Computed values

Task: estimate the DFT (r2SCAN) result for WAl<sub>6</sub>Lu<sub>17</sub>O<sub>36</sub> (P1).
Answer: B<sub>0</sub> 178 GPa

Q: What does DFT (r2SCAN) give for Be<sub>12</sub>W (I4/mmm)?
A: The average volume per atom is 8.3 Å³ per atom.